Within DFT (PBEsol), KLi2Sb (No. 59) (at the lattice parameters of KLi2As) is found to have an average nearest-neighbor distance ⟨dNN⟩ of 2.838 Å and an avg. NN distance at the Sb site (6 neighbors) of 2.672 Å. Within r2SCAN meta-GGA, PtNi (R-3m) (on the lattice of CuNi) is found to have an average nearest-neighbor distance ⟨dNN⟩ of 2.481 Å and an avg. NN distance at the Pt site (12 neighbors) of 2.487 Å. In6NP2As3 (No. 156) (+2% (0001) biaxial strain, out-of-plane dimension fixed) was studied in r2SCAN meta-GGA, where its average nearest-neighbor distance ⟨dNN⟩ equals 2.519 Å, its smallest first-neighbour distance of indium equals 2.170 Å and its maximum first-shell bond length around indium equals 2.659 Å. Within r2SCAN meta-GGA, rock-salt PbTe (Fm-3m) (+2.25% uniaxial strain along [110], other dimensions held) is found to have an average nearest-neighbor distance ⟨dNN⟩ of 3.267 Å, a smallest first-neighbour distance of tellurium of 3.267 Å and a maximum first-shell bond length around tellurium of 3.304 Å. Within r2SCAN meta-GGA, Zr2CO (No. 166) (uniaxially strained by +1% along [0001], zero transverse strain) is found to have an average nearest-neighbor distance ⟨dNN⟩ of 2.306 Å, a smallest first-neighbour distance of carbon of 2.272 Å and a maximum first-shell bond length around carbon of 2.272 Å. Within r2SCAN meta-GGA, Ba4GeP (No. 123) (applied [110]–[001] shear of +1.8%) is found to have an average nearest-neighbor distance ⟨dNN⟩ of 3.369 Å, a smallest first-neighbour distance of phosphorus of 3.359 Å and a maximum first-shell bond length around phosphorus of 3.384 Å. GaAlPBi (No. 25) (at the lattice parameters of GaAlPSb) was studied in r2SCAN meta-GGA, where its average nearest-neighbor distance ⟨dNN⟩ equals 2.460 Å and its avg. NN distance at the Bi site (4 neighbors) equals 2.637 Å. Within r2SCAN meta-GGA, TaCu (Cmcm) (on the lattice of TaIr) is found to have an average nearest-neighbor distance ⟨dNN⟩ of 2.640 Å and an avg. NN distance at the Cu site (11 neighbors) of 2.786 Å. LaAgOSe (P4/nmm) (+2% uniaxial strain along [001], other dimensions held) was studied in r2SCAN meta-GGA, where its average nearest-neighbor distance ⟨dNN⟩ equals 2.594 Å, its smallest first-neighbour distance of oxygen equals 2.396 Å and its maximum first-shell bond length around oxygen equals 2.396 Å. Within r2SCAN meta-GGA, Au2AgGa (No. 139) (at the lattice parameters of Pt2AgGa) is found to have an average nearest-neighbor distance ⟨dNN⟩ of 2.746 Å and an avg. NN distance at the Au site (12 neighbors) of 2.795 Å. δ-Al3Ni2 (No. 164) (uniaxially strained by -3% along [11-20], zero transverse strain) was studied in r2SCAN meta-GGA, where its average nearest-neighbor distance ⟨dNN⟩ equals 2.395 Å, its smallest first-neighbour distance of nickel equals 2.374 Å and its maximum first-shell bond length around nickel equals 2.728 Å. Mg4Pd3In (No. 123) (at the lattice parameters of Mg4Ag3In) was studied in r2SCAN meta-GGA, where its average nearest-neighbor distance ⟨dNN⟩ equals 2.867 Å and its average distance from the Pd site to the atoms in its nearest-neighbour shell equals 2.981 Å. Within r2SCAN meta-GGA, In2PdNi (No. 123) (at the lattice parameters of Mg2PdNi) is found to have an average nearest-neighbor distance ⟨dNN⟩ of 2.682 Å and an avg. NN distance at the In site (12 neighbors) of 2.783 Å. SrPdTe (No. 216) (at the lattice parameters of CaPdTe) was studied in r2SCAN meta-GGA, where its average nearest-neighbor distance ⟨dNN⟩ equals 2.881 Å and its avg. NN distance at the Sr site (4 neighbors) equals 2.881 Å. strontium nitride hydride (No. 160) (at the lattice parameters of Ba2NH) was studied in HSE06 hybrid DFT, where its average nearest-neighbor distance ⟨dNN⟩ equals 2.716 Å and its avg. NN distance at the Sr site (6 neighbors) equals 2.892 Å. SnAs2S2Te2 (R3m) (on the lattice of SnSb2S2Te2) was studied in r2SCAN+rVV10, where its average nearest-neighbor distance ⟨dNN⟩ equals 2.811 Å and its avg. NN distance at the As site (6 neighbors) equals 2.790 Å.